Computed values

Crystal; Method; Remark; Result
CdZnTe2(100) [zincblende (110)] with a MgAu(110) overlayer; r2SCAN+rVV10 with HSE06 band edges; this method failed a lab check: a barrier's change between two metals on one substrate; "electron barrier 0.804 eV; hole barrier 0.725 eV"
Bi2TeO6(111) with a titanium(0001) overlayer; r2SCAN+rVV10; -; "shortest distance across 1.86 Å; interface dipole 0.440 eV"
zinc silicon nitride (010)/c-BN(110) interface, coincidence cell 2; r2SCAN+rVV10 with HSE06 band edges; -; "valence offset (film less substrate) 0.397 eV; conduction offset (film less substrate) -0.515 eV"
yttrium disilicate (110)/indium germanate (110) interface; r2SCAN+rVV10 with HSE06 band edges; -; "valence offset (film less substrate) -0.280 eV; conduction offset (film less substrate) 2.46 eV"